Formula, Space group, System, Functional, Remark, Result
"TaF5 + CH3CH(CH3)OH → Ta(CH3CH(CH3)O)F4 + HF (protonolysis, gas phase)", -, -, ωB97M-V//ωB97X-D3(BJ), this method missed its lab check on transition metals' reaction enthalpies, reaction enthalpy at 298 K 0.8 kJ/mol; Gibbs energy of reaction at 100 °C and 1 bar 10.3 kJ/mol; Gibbs energy of reaction at 200 °C and 1 bar 13.8 kJ/mol; Gibbs energy of reaction at 300 °C and 1 bar 17.3 kJ/mol; Gibbs energy of reaction at 400 °C and 1 bar 20.8 kJ/mol
GaPtHf, P-62c, r2SCAN structure, HSE06 + Boltzmann transport with a constant mean free path, the same calculation in r2SCAN missed its lab check; a component's sign depends on the scattering that is assumed; so anisotropic that a polycrystal's value can lie far from the mean, ordinary weak-field Hall coefficient at 295 K (negative if electron-like) (field along a) -2.78 ×10⁻¹⁰ m³/C; ordinary weak-field Hall coefficient at 295 K (negative if electron-like) (field along c) -31.6 ×10⁻¹⁰ m³/C; ordinary weak-field Hall coefficient at 295 K (negative if electron-like) (averaged over directions) -12.4 ×10⁻¹⁰ m³/C
aqueous equilibrium [Cu(CN)2(H2O)2]⁻ + CN⁻ ⇌ [Cu(CN)3]²⁻ + 2 H2O, -, "ligand, in any protonation state: cyanide", ωB97M-V/SMD//B3LYP-D4 with 12 explicit outer waters plus a DLPNO-CCSD(T) correction found without them, the same calculation in ωB97M-V/SMD missed its lab check; the method's mean absolute error on like measurements is 2.3 log units, log10 of the binding constant at 25 °C 7.7
CaAl4, I4/mmm, antisite Al on the Ca sublattice, PBEsol + dilute-defect thermodynamics, not checked against measurements, effective formation energy at low temperature (stoichiometric crystal) 0.43 eV
amorphous TiO2 surface bearing 4.1 OH groups per nm², -, "reaction O-H* + HfCl4 → O-HfCl3* + HCl at a full inhibitor layer of 3-hexyne (bound by hexyne + H* → C6H11*; 2.7 per nm²), 1.46 nm² cell, gas at 10 Pa", transition-state theory on optB88-vdW//r²SCAN+rVV10, "not checked against measurements; one patch of a glass that a learned potential made; the rate leaves out the wait in a deeper state, so may be far too fast; the separated products may be too high; with estimated vibrations", Arrhenius activation energy of desorption of the gaseous product (250 °C) 0.56 eV; log10 of the rate constant of desorption of the gaseous product in s⁻¹ (250 °C) 10.4
substitutional Ni on the Al site at the 52.2° Σ75 (3 -4 0)/(2 -11 10) asymmetric grain boundary in CsCl-type NiAl, -, "lowest arrangement found, 6.5 antisite atoms per nm²", LAK + Landauer transport, the same calculation in r2SCAN missed its lab check on pure metals' clean boundaries; a lower structure may exist; may depend on the cell's size; may not be converged, specific resistance 0.943 fΩ m²; mean electron reflection probability (incident from the (3 -4 0) grain) 49.0 %; mean electron reflection probability (incident from the (2 -11 10) grain) 49.5 %; Landauer conductance per area 0.5224 ×10¹⁵ S/m²
S⁻ + I channel of DEA to gaseous SI, -, -, r²SCAN-D4//ωB97X-D3(BJ), not checked against measurements, thermochemical threshold energy at 0 K 0.24 eV
the aqueous oxidation of the Si-Si bond of Si(SiH3)2(OH)-SiH3 (a cluster model of silicon) by H2O2, -, "no further explicit waters, etchant at 1 mol/L, one-step oxidation", ωB97M-V/SMD//B3LYP-D4, this method missed its lab check, Gibbs energy of the reactant complex relative to the separated reactants (25 °C) 21.5 kJ/mol; Gibbs energy of the product complex relative to the separated reactants (25 °C) -511.3 kJ/mol
β-Si3N4, P6_3/m, "Pt interstitial, net spin 0 μB at charge 0 and 1 μB at charge -1", HISS, one charge is never the lowest (negative U); such values missed their lab check, vertical emission energy if radiative (electron capture at charge 0) 0.53 eV; vertical photoionization energy (electron release from charge -1) 2.76 eV; vertical emission energy if radiative (hole capture at charge -1) 3.87 eV; vertical photoionization energy (hole release from charge 0) 6.10 eV
alpha-MoSi2, I4/mmm, "(110) top surface, current along [1-11], single crystal with fully diffuse surfaces", r²SCAN + a Boltzmann size-effect model, not checked against measurements; its bulk resistivity comes from a calculation that missed its lab check, square-wire resistivity at 295 K (5 nm wide) 133 μΩ cm; square-wire resistivity at 295 K (10 nm wide) 72.5 μΩ cm; square-wire resistivity at 295 K (20 nm wide) 42.2 μΩ cm
Al, Fm-3m, "free-standing [111] nanowire (d = 2.1 nm), 151 atoms per repeat", r2SCAN, -, mean change in bond length on relaxing from the ideal cut -0.4 %; largest distance between nuclei across the wire 20.1 Å
cyclo[C(CCH)CHCHCHCHCH] adsorbed on Mo(110), -, -, r²SCAN+rVV10//rev-vdW-DF2, the same calculation in rev-vdW-DF2 missed its lab check on binding energies, harmonic free energy of adsorption at 10 Pa (200 °C) -4.71 eV; harmonic free energy of adsorption at 10 Pa (300 °C) -4.40 eV; harmonic free energy of adsorption at 10 Pa (400 °C) -4.09 eV
decomposition of adsorbed SiHN(C(CH3)(NCH3))(CH3) to adsorbed SiN(C(CH3)(NCH3))(CH3) and adsorbed H over the Ru/Si-terminated (110) surface of RuSi in the CsCl structure, -, -, RPBE//rev-vdW-DF2, -, activation barrier from the adsorbed reactant 2.04 eV
"SiO2(101) (α-cristobalite, single SiOH: 4.9 nm⁻²)", -, "C atom (in C7H11Ru; bonded to H, 2 C and Ru) of the adsorbed product of the step O-H* + Ru(EtCp)(dmpd) → O-Ru(dmpd)* + EtCpH (dmpd = 2,4-dimethylpentadienyl), coverage 0.61 per nm²", r²SCAN on r²SCAN+rVV10 geometries, the product may have lower forms, "Bader charge of C (ground state) -0.12 e; Bader charge of C (with the core hole, counting its charge) -1.20 e; adsorbate's gain of Bader electrons with the core hole (which overstates the charge transfer) 0.18"
Ga2O3, C2/m, "β-gallia-type structure, axes b < c < a, β = 104°, in shear on (100) along [00-1], other stresses relaxed", r2SCAN, -, shear modulus (at small strain) 85 GPa
gas-phase ligand-exchange reaction IrCl3 + BH3 → IrHCl2 + BH2Cl, -, -, PBE0-D3(BJ)//ωB97X-D3(BJ), not checked against measurements; strong spin-orbit coupling is left out, reaction enthalpy at 298 K -124.2 kJ/mol
AlCl3 adsorbed on Rh(111), -, -, RPBE//rev-vdW-DF2, "the same calculation in rev-vdW-DF2 missed its lab check on binding energies; some starts fell apart, so it may be short-lived", harmonic free energy of adsorption at 10 Pa (200 °C) 0.30 eV; harmonic free energy of adsorption at 10 Pa (300 °C) 0.55 eV; harmonic free energy of adsorption at 10 Pa (400 °C) 0.79 eV
polar Pca2₁ HfO2 with cation-site Y and anion-site F fractions of 6.25% and 3.12% respectively, -, "stress-free, one quasi-random Hf30Y2O62F2 cell, single domain, axis 1 the long one and 3 along the polarization as counted from fluorite", LDA, not checked against measurements, elastic constant C44 93 GPa; elastic constant C55 96 GPa; elastic constant C66 135 GPa
Si0.5Ge0.5(100)-(2×1) slab with every dimer atom bonded to a single H, -, "etch step (*Si)2GeH2 + H(g) → (*Si)GeH3 + *Si• (H• breaking the Ge-Si back bond, from the Ge side; once the site has reacted with 1 H2), at a site where one Ge atom starts bonded to H at 1.53, H at 1.54, Si at 2.39, Si at 2.40 Å, 1.22 nm² cell", HSE06-D3(BJ)//r²SCAN+rVV10 with a CCSD(T) cluster correction, not checked against measurements; one random arrangement of the alloy, reaction energy (from the separated reactants to the product) -0.89 eV
a free-standing (010) film of 6 cation layers cut from polar orthorhombic (Pca21) ZrO2, -, "polar axis c, at +3% biaxial strain, bare", HSE06 on r²SCAN+rVV10 geometries, this method missed its lab check; it may have no barrier to the lower form; only metastable; the k-mesh can miss a band edge, "ionisation energy (from the bulk band edge, mean of both faces) 8.63 eV"
an isolated pair of neutral F and I atoms, -, "lowest electronic state found, head-on collision, by centre-of-mass energy", scalar-relativistic LDA, not checked against measurements, distance of closest approach (at 1 eV) 1.469 Å; distance of closest approach (at 3 eV) 1.420 Å; distance of closest approach (at 10 eV) 1.310 Å; distance of closest approach (at 30 eV) 1.153 Å; distance of closest approach (at 100 eV) 0.939 Å; distance of closest approach (at 300 eV) 0.713 Å
bare W(110) slab, -, "reaction Mo(PhEt)2 → C16H19Mo* + H* (by C-H scission; Mo(PhEt)2 = bis(ethylbenzene)molybdenum), 1.13 nm² cell, gas at 10 Pa", transition-state theory on optB88-vdW//r²SCAN+rVV10, "r2SCAN+rVV10 missed its lab check on sticking probabilities; a lower, reacted state exists; a structure isn't fully relaxed; crowded by its periodic images", log10 of the reaction probability per collision (250 °C) 0.0
amorphous indium zinc oxide with an atomic In:Zn ratio of 1:3, -, "O atom (bonded to 4 Zn; 3.81 Å from the defect) at an O vacancy holding one H (charge +1; as H on metal; the missing O was bonded to 1 In and 3 Zn; nearest metals Zn at 1.9 Å, In at 2.1 Å, Zn at 2.3 Å, Zn at 2.8 Å and Zn at 3.2 Å)", LAK on r²SCAN geometries, such values missed their lab check; a learned potential made the glass, quadrupole coupling C_Q of ¹⁷O 1.30 MHz
B2 adsorbed on the Al/Co termination of CoAl(110), -, -, rev-vdW-DF2, this method missed its lab check; the surface itself rearranges, formation energy (against BH3(g) and H2(g)) -1.08 eV
amorphous In-Ga-Zn oxide (In:Ga:Zn = 1:1:2), -, "O atom (neighbours Zn at 1.95 Å (which has 5 O), Zn at 1.98 Å (4 O), In at 2.13 Å (4 O), Zn at 2.13 Å (4 O); 3.34 Å from the defect) at an O vacancy (charge +1; the missing O was bonded to 2 In and 2 Zn; nearest metals Zn at 1.9 Å, In at 2.0 Å, In at 2.5 Å, Zn at 3.0 Å and Ga at 3.4 Å)", LAK on r²SCAN geometries, a learned potential made the glass; this form is never the stable one in HSE06, net s spin on the atom (in its PAW sphere) 0.005 electrons; net p spin on the atom (in its PAW sphere) 0.069 electrons
COS on Ir(111) bearing a (2×2) quarter layer of O at fcc sites, -, "coverage 0.98 per nm², intact", r²SCAN+rVV10, "not checked against measurements; at best metastable, as a reacted form is lower in r2SCAN+rVV10", adsorption energy (negative if bound) -1.15 eV
isolated neutral Xe–Pb atom pair, -, "lowest electronic state found, relative to the separate atoms", scalar-relativistic LDA, not checked against measurements, interaction energy (0.9 Å apart) 605.8 eV; interaction energy (1 Å apart) 386.4 eV; interaction energy (1.1 Å apart) 250.8 eV
amorphous In-Ga oxide (In:Ga = 1:1), -, "In atom (bonded to 6 O at 2.07 to 2.52 Å), defect-free, quenched sample 2", LAK on r²SCAN geometries, "such values missed their lab check, which had only other elements; a learned potential made the glass", quadrupole coupling C_Q of ¹¹⁵In 149 MHz
3-layer stack of H-MoTe2 in AbA CaC AcA stacking, -, "sites lettered from the bottom, anions in capitals", LDA, not checked against measurements, lattice constant (fixed at the lone layer's) 3.465 Å; electrostatic potential step (vacuum above minus below) 68.9 mV; out-of-plane 2D polarization (positive upward) 0.610 pC/m
gas-phase dissociative ionization e⁻ + GaCl(NMe2) → Ga(NMe2)⁺ + Cl + 2 e⁻, -, -, PBE0-D3(BJ)//ωB97X-D3(BJ), not checked against measurements, thermochemical threshold energy at 0 K 9.83 eV
fourth transition state in the aqueous cleavage of the Si-O bond of Si(NH2)(OH)2-OSiH3 (a cluster model of silicon oxynitride) by HF, -, "3 further explicit waters, etchant at 1 mol/L, associative path; at this point: Si-O breaks", B3LYP-D4/C-PCM, -, Si-O distance (bond to the leaving group) 2.259 Å; magnitude of the imaginary frequency 78 cm-1
SiCl2F* → SiCl2* + F* step on the Si-terminated IrSi(011) slab (axes b < a < c), -, -, RPBE//rev-vdW-DF2, -, activation barrier from the adsorbed reactant 0.39 eV